First-principles data

At the DFT (r2SCAN) level, layered antiperovskite Na4OI2 shows a Pugh ratio (K/G) of 1.64, a longitudinal elastic wave velocity (vl) of 3.50 km/s, a shear sound velocity of 2.03 km/s, a Debye-averaged speed of sound of 2.25 km/s, a Debye temperature of 231 K and a κL,min of 0.50 W/(m K).
At the DFT (r2SCAN) level, Ir2Zn2B in Cmcm (remark: metallic, and in good metals electrons carry most of the heat) shows a Pugh ratio (K/G) of 2.59, a longitudinal elastic wave velocity (vl) of 4.88 km/s, a shear sound velocity of 2.46 km/s, a Debye-averaged speed of sound of 2.76 km/s, a Debye temperature of 353 K and a κL,min of 1.0 W/(m K).
At the DFT (r2SCAN) level, Ca3PtAl3Si2 in P-62m (remark: metallic, and in good metals electrons carry most of the heat) shows a Pugh ratio (K/G) of 1.36, a longitudinal elastic wave velocity (vl) of 6.12 km/s, a shear sound velocity of 3.72 km/s, a Debye-averaged speed of sound of 4.11 km/s, a Debye temperature of 452 K and a κL,min of 1.0 W/(m K).
According to r²SCAN+rVV10, CsNaS in P4/nmm has a Pugh ratio (K/G) of 1.98, a longitudinal elastic wave velocity (vl) of 3.43 km/s, a shear sound velocity of 1.88 km/s, a Debye-averaged speed of sound of 2.10 km/s, a Debye temperature of 202 K and a κL,min of 0.42 W/(m K).
According to DFT (r2SCAN), Hf4CN in I41md (remark: metallic, and in good metals electrons carry most of the heat) has a Pugh ratio (K/G) of 1.84, a longitudinal elastic wave velocity (vl) of 5.09 km/s, a shear sound velocity of 2.86 km/s, a Debye-averaged speed of sound of 3.18 km/s, a Debye temperature of 377 K and a κL,min of 0.95 W/(m K).
At the DFT (r2SCAN) level, BiSF in P63mc shows a Pugh ratio (K/G) of 2.83, a longitudinal elastic wave velocity (vl) of 3.30 km/s, a shear sound velocity of 1.62 km/s, a Debye-averaged speed of sound of 1.82 km/s, a Debye temperature of 194 K and a κL,min of 0.47 W/(m K).
At the DFT (r2SCAN) level, BaAgIn2Sn in I4mm (remark: metallic, and in good metals electrons carry most of the heat) shows a Pugh ratio (K/G) of 2.00, a longitudinal elastic wave velocity (vl) of 3.34 km/s, a shear sound velocity of 1.83 km/s, a Debye-averaged speed of sound of 2.04 km/s, a Debye temperature of 199 K and a κL,min of 0.42 W/(m K).
At the DFT (r2SCAN) level, Ga2(HPO3)3·4H2O in P21 shows a Pugh ratio (K/G) of 1.62, a longitudinal elastic wave velocity (vl) of 4.60 km/s, a shear sound velocity of 2.67 km/s, a Debye-averaged speed of sound of 2.97 km/s, a Debye temperature of 409 K and a κL,min of 1.2 W/(m K).